Within harmonic transition-state theory on RPBE//rev-vdW-DF2, the reaction Ni(CH3CH(CH2)CH3)Cl* + H* → NiCl* + CH3CH(CH3)CH3* on Al-terminated Ni2Al3(10-11) (remark: the path may rise further; only an estimate, as no saddle converged) is found to have a log10 of the forward rate coefficient in s⁻¹ per surface site at 200 °C, for unit coverages of the reactants of 2.5, a log10 of the forward rate coefficient in s⁻¹ per surface site at 300 °C, for unit coverages of the reactants of 4.3, a log10 of the forward rate coefficient in s⁻¹ per surface site at 400 °C, for unit coverages of the reactants of 5.6 and a lg(k_rev/s⁻¹) at 300 °C, site-normalised, unit coverages of 2.6.
Within harmonic transition-state theory on r2SCAN+rVV10//rev-vdW-DF2, the reaction Sc(CH3NC(CH3)NCH2)Cp2* → ScCp2* + CH3NC(CH3)NCH2* on Sc/Si-terminated ScSi(010) (axes c < a < b) (remark: the same calculation in rev-vdW-DF2 missed its lab check on barriers; an adsorbate's ring lies on the surface, and has nearly left its metal; only an estimate, as no saddle converged) is found to have a log10 k_fwd (s⁻¹) at 200 °C of 1.5, a log10 k_fwd (s⁻¹) at 300 °C of 3.4 and a log10 k_fwd (s⁻¹) at 400 °C of 4.8.
Within harmonic transition-state theory on RPBE//rev-vdW-DF2, *CH₃F → *CH₃ + *F on the Al/Ru-terminated RuAl(110) facet (remark: the saddle is mainly another motion than the bond's breaking; further bonds break past the saddle; the reactant is unbound in this method, so this means little) is found to have a log10 k_fwd (s⁻¹) at 200 °C of 6.4, a log10 k_fwd (s⁻¹) at 300 °C of 7.4 and a log10 k_fwd (s⁻¹) at 400 °C of 8.1.
Within harmonic transition-state theory on rev-vdW-DF2, the reaction cyclo[CCCHCHCHCH]* → cyclo[CCCCHCHCH]* + H* on Si-terminated tetragonal WSi2(112) precovered with 14.5 Si per nm² (supercell area of 1.24 nm²) (remark: this method missed its lab check on clean surfaces' barriers; the surface itself rearranges; an adsorbed state may be short-lived; the barrier may be far too high, as the path may not begin at the reactant's lowest pose; the search may have missed a lower arrangement of the layer) is found to have a log10 k_fwd (s⁻¹) at 200 °C of -8.7, a log10 k_fwd (s⁻¹) at 300 °C of -5.0 and a log10 k_fwd (s⁻¹) at 400 °C of -2.3.
O transfer to the surface (MoO₂Br₂* → MoOBr₂* + O*) on the Si-terminated (112) slab of tetragonal MoSi₂ with a preadsorbed Br layer of 6.5 atoms nm⁻² (supercell area of 1.24 nm²) was studied in harmonic transition-state theory on rev-vdW-DF2 (remark: this method missed its lab check on clean surfaces' barriers; the surface itself rearranges; it may split as it lands; the layer has a lower arrangement that the search missed; the saddle has no imaginary mode on a rigid slab; may be too fast, as any rise to the separated fragments isn't counted), where its log10 k_fwd (s⁻¹) at 200 °C equals 0.9, its log10 k_fwd (s⁻¹) at 300 °C equals 3.0 and its log10 k_fwd (s⁻¹) at 400 °C equals 4.5.
the loss of one Cl atom from adsorbed RuCl₂(CO)₃ to the Ru(0001) surface, leaving RuCl(CO)₃* and Cl*, at a zinc precoverage of 15.7 atoms per nm² (supercell area of 1.02 nm²) was studied in harmonic transition-state theory on optB88-vdW//rev-vdW-DF2 (remark: the same calculation in rev-vdW-DF2 missed its lab check on clean surfaces' barriers; it may split as it lands; may be too fast, as any rise to the separated fragments isn't counted), where its log10 k_fwd (s⁻¹) at 200 °C equals 11.7, its log10 k_fwd (s⁻¹) at 300 °C equals 12.0 and its log10 k_fwd (s⁻¹) at 400 °C equals 12.1.
Within harmonic transition-state theory on optB88-vdW//rev-vdW-DF2, CH₃(ads) → CH₂(ads) + H(ads) on Ir(211) (CH₃ precoverage 8.2 nm⁻²) (supercell area of 1.09 nm²) (remark: the same calculation in rev-vdW-DF2 missed its lab check on clean surfaces' barriers; the barrier may be too high, as the path starts above the reactants' lowest state) is found to have a log10 k_fwd (s⁻¹) at 200 °C of 7.2, a log10 k_fwd (s⁻¹) at 300 °C of 8.2 and a log10 k_fwd (s⁻¹) at 400 °C of 8.9.
the reaction ScCp2Cl* → Sc(cyclo[CCHCHCHCH])CpCl* + H* on Al/Sc-terminated Al3Sc(111) precovered with 6.9 Cl per nm² (supercell area of 2.03 nm²) was studied in harmonic transition-state theory on optB88-vdW//rev-vdW-DF2 (remark: the same calculation in rev-vdW-DF2 missed its lab check on clean surfaces' barriers; an adsorbed state may be short-lived; may be too fast, as any rise to the separated fragments isn't counted), where its log10 k_fwd (s⁻¹) at 200 °C equals 0.2, its log10 k_fwd (s⁻¹) at 300 °C equals 2.2 and its log10 k_fwd (s⁻¹) at 400 °C equals 3.7.
*COH → *CO + *H on the Si/Ti-terminated Ti₅Si₃(0001) facet was studied in harmonic transition-state theory on r2SCAN+rVV10//rev-vdW-DF2 (remark: the same calculation in rev-vdW-DF2 missed its lab check on barriers; run without spin, with rev-vdW-DF2's change with spin added; the program warned about an electronic state), where its log10 k_fwd (s⁻¹) at 200 °C equals 11.1, its log10 k_fwd (s⁻¹) at 300 °C equals 11.5, its log10 k_fwd (s⁻¹) at 400 °C equals 11.8 and its lg(k_rev/s⁻¹) at 300 °C, site-normalised, unit coverages equals -7.9.
the AlCl₃* → AlCl₂* + Cl* step on Al-terminated Al₃Ta(110) at a CH₃ precoverage of 8.6 nm⁻² (supercell area of 1.4 nm²) was studied in harmonic transition-state theory on rev-vdW-DF2 (remark: this method missed its lab check on clean surfaces' barriers; an adsorbed state may be short-lived; the layer has a lower arrangement that the search missed; no saddle was found on the path; may be too fast, as any rise to the separated fragments isn't counted), where its log10 k_fwd (s⁻¹) at 200 °C equals -7.2, its log10 k_fwd (s⁻¹) at 300 °C equals -3.8 and its log10 k_fwd (s⁻¹) at 400 °C equals -1.4.
Within harmonic transition-state theory on optB88-vdW//rev-vdW-DF2, the reaction AlH3(N(CH3)3)* → AlH3* + N(CH3)3* on Al/Cu-terminated θ-CuAl2(101) (remark: the same calculation in rev-vdW-DF2 missed its lab check on barriers; a bond is so stretched that an adsorbate may be little more than its pieces; the barrier may be far too high, as the path may not begin at the reactant's lowest pose; it probably has a faster way to split) is found to have a log10 k_fwd (s⁻¹) at 200 °C of 7.3, a log10 k_fwd (s⁻¹) at 300 °C of 8.4 and a log10 k_fwd (s⁻¹) at 400 °C of 9.2.
Within harmonic transition-state theory on optB88-vdW//rev-vdW-DF2, the reaction Mo(C6H6)2* → Mo(cyclo[CCHCHCHCHCH])(C6H6)* + H* on Mo(321) precovered with 10.8 O per nm² (supercell area of 1.67 nm²) (remark: the same calculation in rev-vdW-DF2 missed its lab check on clean surfaces' barriers; includes a transfer of charge that depends on the cell, and is probably overstated; an adsorbed state may be short-lived; it may split as it lands; may be too fast, as any rise to the separated fragments isn't counted) is found to have a log10 k_fwd (s⁻¹) at 200 °C of 5.0, a log10 k_fwd (s⁻¹) at 300 °C of 6.3 and a log10 k_fwd (s⁻¹) at 400 °C of 7.2.
Within harmonic transition-state theory on RPBE//rev-vdW-DF2, the reaction Zr(N(CH3)2)2* → Zr(CH3NCH2)(N(CH3)2)* + H* on Al-terminated D023-ZrAl3(110) (remark: the barrier may be too low, as DFT didn't follow the whole path) is found to have a log10 k_fwd (s⁻¹) at 200 °C of 7.6, a log10 k_fwd (s⁻¹) at 300 °C of 8.5, a log10 k_fwd (s⁻¹) at 400 °C of 9.1 and a lg(k_rev/s⁻¹) at 300 °C, site-normalised, unit coverages of 9.6.
SiCl₄* → SiCl₃* + Cl* on the Ni-terminated (100) surface of δ-Ni₂Si (b < a < c setting) with 2.9 PF₃/nm² preadsorbed (supercell area of 1.05 nm²) was studied in harmonic transition-state theory on rev-vdW-DF2 (remark: this method missed its lab check on clean surfaces' barriers; the layer rearranges into a higher form than its reference, and a lower one may exist; the saddle is mainly another motion than the bond's breaking), where its log10 k_fwd (s⁻¹) at 200 °C equals 7.1, its log10 k_fwd (s⁻¹) at 300 °C equals 8.0, its log10 k_fwd (s⁻¹) at 400 °C equals 8.6 and its lg(k_rev/s⁻¹) at 300 °C, site-normalised, unit coverages equals -2.3.
Within harmonic transition-state theory on rev-vdW-DF2, the SiH₃N(CH₃)₂* → SiH₂N(CH₃)₂* + H* step on Si-terminated TaSi₂(101̄2) at a CH₃ precoverage of 7.9 nm⁻² (supercell area of 1.53 nm²) (remark: this method missed its lab check on clean surfaces' barriers; the surface itself rearranges; an adsorbed state may be short-lived; it may split as it lands; the layer has a lower arrangement that the search missed; may be too fast, as any rise to the separated fragments isn't counted) is found to have a log10 k_fwd (s⁻¹) at 200 °C of 0.9, a log10 k_fwd (s⁻¹) at 300 °C of 2.4 and a log10 k_fwd (s⁻¹) at 400 °C of 3.5.
the elementary step CHOH(ad) → CH(ad) + OH(ad) on HfSi(210) terminated by Si atoms (axis order b < c < a) was studied in harmonic transition-state theory on RPBE//rev-vdW-DF2, where its log10 k_fwd (s⁻¹) at 200 °C equals 11.6, its log10 k_fwd (s⁻¹) at 300 °C equals 11.9, its log10 k_fwd (s⁻¹) at 400 °C equals 12.2 and its lg(k_rev/s⁻¹) at 300 °C, site-normalised, unit coverages equals -2.9.
surface decomposition of SiHI* to SiH* + I* on the Si termination of Mo₅Si₃(110) was studied in harmonic transition-state theory on RPBE//rev-vdW-DF2, where its log10 k_fwd (s⁻¹) at 200 °C equals 8.5, its log10 k_fwd (s⁻¹) at 300 °C equals 9.1, its log10 k_fwd (s⁻¹) at 400 °C equals 9.6 and its lg(k_rev/s⁻¹) at 300 °C, site-normalised, unit coverages equals 5.1.
Within harmonic transition-state theory on rev-vdW-DF2, the reaction CH3CH(CH3)OH* → CH3CH(CH2)OH* + H* on Pt(111) (remark: this method missed its lab check on barriers) is found to have a log10 k_fwd (s⁻¹) at 200 °C of 4.9, a log10 k_fwd (s⁻¹) at 300 °C of 6.2, a log10 k_fwd (s⁻¹) at 400 °C of 7.1, a lg(k_rev/s⁻¹) at 300 °C, site-normalised, unit coverages of 5.3 and a common logarithm of the reaction probability per molecule striking the surface from the gas at 300 °C of -4.1.
the reaction Ti(CH3)2Cp2* → Ti(CH2)(CH3)Cp2* + H* on Si-terminated C54-TiSi2(111) precovered with 5.5 I per nm² (supercell area of 1.82 nm²) was studied in harmonic transition-state theory on RPBE//rev-vdW-DF2 (remark: the surface itself rearranges; the layer rearranges into a higher form than its reference, and a lower one may exist; may be too fast, as any rise to the separated fragments isn't counted; the reactant is unbound in this method, so this means little), where its log10 k_fwd (s⁻¹) at 200 °C equals -11.9, its log10 k_fwd (s⁻¹) at 300 °C equals -7.8 and its log10 k_fwd (s⁻¹) at 400 °C equals -4.9.
the reaction HfHCp(NH)* → HfCp(NH)* + H* on Hf/N-terminated HfN(100) was studied in harmonic transition-state theory on r2SCAN+rVV10//rev-vdW-DF2 (remark: the same calculation in rev-vdW-DF2 missed its lab check on barriers), where its log10 k_fwd (s⁻¹) at 200 °C equals 1.3, its log10 k_fwd (s⁻¹) at 300 °C equals 3.4, its log10 k_fwd (s⁻¹) at 400 °C equals 4.9 and its lg(k_rev/s⁻¹) at 300 °C, site-normalised, unit coverages equals 8.4.
Within harmonic transition-state theory on RPBE//rev-vdW-DF2, the reaction Al(EtCp)(CH3)* → Al(CH3)* + (EtCp)* on Al-terminated NiAl(100) (remark: an adsorbate's ring lies on the surface, and has nearly left its metal) is found to have a log10 k_fwd (s⁻¹) at 200 °C of 10.5, a log10 k_fwd (s⁻¹) at 300 °C of 11.1 and a log10 k_fwd (s⁻¹) at 400 °C of 11.5.
the loss of one H atom from adsorbed CHCHCCH(O)CH₂CH₂CCH to the Rh(100) surface, leaving CHCHCCH(O)CH₂CH₂CC* and H* was studied in harmonic transition-state theory on RPBE//rev-vdW-DF2, where its log10 k_fwd (s⁻¹) at 200 °C equals 7.0, its log10 k_fwd (s⁻¹) at 300 °C equals 8.2, its log10 k_fwd (s⁻¹) at 400 °C equals 9.0 and its lg(k_rev/s⁻¹) at 300 °C, site-normalised, unit coverages equals 6.5.
the reaction Co(tmeda)Cl2* + H* → Co(tmeda)Cl* + HCl* on Co/Si-terminated CoSi2(110) (tmeda: tetramethylethylenediamine) was studied in harmonic transition-state theory on RPBE//rev-vdW-DF2 (remark: the path's real top is probably higher; probably too high; only an estimate, as no saddle converged), where its log10 of the forward rate coefficient in s⁻¹ per surface site at 200 °C, for unit coverages of the reactants equals 12.2, its log10 of the forward rate coefficient in s⁻¹ per surface site at 300 °C, for unit coverages of the reactants equals 12.9, its log10 of the forward rate coefficient in s⁻¹ per surface site at 400 °C, for unit coverages of the reactants equals 13.1 and its lg(k_rev/s⁻¹) at 300 °C, site-normalised, unit coverages equals 12.2.
the reaction TiCpCl3* + H* → TiCpCl2* + HCl* on Si-terminated TiSi(210) (axes b < c < a) was studied in harmonic transition-state theory on RPBE//rev-vdW-DF2 (remark: only an estimate, as no saddle converged), where its log10 of the forward rate coefficient in s⁻¹ per surface site at 200 °C, for unit coverages of the reactants equals 0.0, its log10 of the forward rate coefficient in s⁻¹ per surface site at 300 °C, for unit coverages of the reactants equals 2.5, its log10 of the forward rate coefficient in s⁻¹ per surface site at 400 °C, for unit coverages of the reactants equals 4.3 and its lg(k_rev/s⁻¹) at 300 °C, site-normalised, unit coverages equals 6.7.